Within r²SCAN+rVV10, a shorted capacitor of polar (Pca21) Hf0.5Zr0.5O2 (001) between Mo(110) electrodes (8 cation planes thick, ordered alloy, bcc Mo strained to fit the film, abrupt single-domain model, polarization counted from cubic fluorite, with 1/2 O added for each outermost cation at its top interface, polarized toward the top interface, at the interface that the polarization points toward) (remark: not checked against measurements) is found to have an interfacial O–Mo contact density (O in the film, Mo in the electrode) of 20.2 per nm², a minimum d(O–Mo) across the interface (film O, electrode Mo) of 2.09 Å, an interatomic distance averaged over O(film)···Mo(electrode) contacts of 2.20 Å, an interfacial Hf–Mo contact density (Hf in the film, Mo in the electrode) of 12.6 per nm², a minimum d(Hf–Mo) across the interface (film Hf, electrode Mo) of 2.92 Å and an interatomic distance averaged over Hf(film)···Mo(electrode) contacts of 3.33 Å.

an orthorhombic (Pca2_1) ZrO₂(001) ferroelectric capacitor with Mo-terminated MoN(0001) electrodes at zero bias (8 cation planes thick, NiAs-type MoN strained to fit the film, abrupt single-domain model, polarization counted from cubic fluorite, at the interface that the polarization points away from) was studied in r²SCAN+rVV10 (remark: not checked against measurements; the electrode is strained by up to 7.6%), where its interfacial O–Mo contact density (O in the film, Mo in the electrode) equals 22.5 per nm², its minimum d(O–Mo) across the interface (film O, electrode Mo) equals 2.15 Å, its interatomic distance averaged over O(film)···Mo(electrode) contacts equals 2.20 Å, its interfacial Zr–Mo contact density (Zr in the film, Mo in the electrode) equals 22.5 per nm², its minimum d(Zr–Mo) across the interface (film Zr, electrode Mo) equals 2.96 Å and its interatomic distance averaged over Zr(film)···Mo(electrode) contacts equals 3.44 Å.

a shorted capacitor of polar (Pca21) HfO2 (001) between Mo(110) electrodes (8 cation planes thick, bcc Mo strained to fit the film, abrupt single-domain model, polarization counted from cubic fluorite, at the interface that the polarization points away from) was studied in r²SCAN+rVV10 (remark: not checked against measurements), where its interfacial O–Mo contact density (O in the film, Mo in the electrode) equals 19.1 per nm², its minimum d(O–Mo) across the interface (film O, electrode Mo) equals 2.06 Å, its interatomic distance averaged over O(film)···Mo(electrode) contacts equals 2.19 Å, its interfacial Hf–Mo contact density (Hf in the film, Mo in the electrode) equals 28.0 per nm², its minimum d(Hf–Mo) across the interface (film Hf, electrode Mo) equals 2.94 Å and its interatomic distance averaged over Hf(film)···Mo(electrode) contacts equals 3.43 Å.

a Mo(110)/m-ZrO₂(001) (P21/c)/Mo(110) capacitor under short-circuit boundary conditions (8 cation planes thick, clamped to the polar phase's lattice, twofold axis a along the polar phase's long axis, bcc Mo strained to fit the film, abrupt single-domain model, at the wider of its two interfaces) was studied in r²SCAN+rVV10 (remark: not checked against measurements; the film reconstructed here), where its interfacial O–Mo contact density (O in the film, Mo in the electrode) equals 12.5 per nm², its minimum d(O–Mo) across the interface (film O, electrode Mo) equals 2.07 Å, its interatomic distance averaged over O(film)···Mo(electrode) contacts equals 2.19 Å, its interfacial Zr–Mo contact density (Zr in the film, Mo in the electrode) equals 22.5 per nm², its minimum d(Zr–Mo) across the interface (film Zr, electrode Mo) equals 2.82 Å and its interatomic distance averaged over Zr(film)···Mo(electrode) contacts equals 3.30 Å.